Computed values

formula & theory & remark & d$_{min}$(B–Mo), adsorbate B to surface Mo [Å] & d$_{min}$(Cl–Mo), adsorbate Cl to surface Mo [Å] & d(B–Cl) in the adsorbate [Å] \\
\hline
BCl/Mo(321) adsorption system & rev-vdW-DF2 & some starts fell apart, so it may be short-lived & 2.20 & 2.55 & 1.93 \\